Computed values

Crystal & Case & Theory & Remark & Quadrupole interaction constant C_Q of the ⁷¹Ga nucleus [MHz] \\
\hline
low-density non-crystalline InGaZnO$_4$ (mass density 4.75 g/cm³) & Ga atom (bonded to 4 O; 3.46 Å from the defect) at an O vacancy holding two H (charge 0; as two H on metals; the missing O was bonded to 1 In and 3 Zn; nearest metals Zn at 1.9 Å, In at 2.0 Å, Zn at 2.1 Å, Zn at 2.9 Å and Zn at 3.1 Å) & LAK on r2SCAN geometries & such values missed their lab check; a learned potential made the glass; the sign means little, as η is near 1 & 32.4 \\